Formula & Case & Theory & Remark & Core-level Zn 2p3/2 binding-energy shift (relative to the substrate's own line) [eV] \\
\hline
hydroxylated wurtzite ZnO(0001), with 5.6 bridging OH per nm² & surface Zn atom (bonded to 4 O; 1.3 Å below the adsorbate-free surface's top heavy atom; one of 3 alike) beside intact adsorbed Si2H6, coverage 0.92 per nm² & PBEsol ΔSCF on r²SCAN+rVV10 geometries & its lab check passed, but had no case like this; the slab has an unscreened polarization field; the slab's own field lowers the top's lines by roughly 0.2 eV against the substrate's; at best metastable, as a reacted form is lower; a bond of the surface opens & 0.52 \\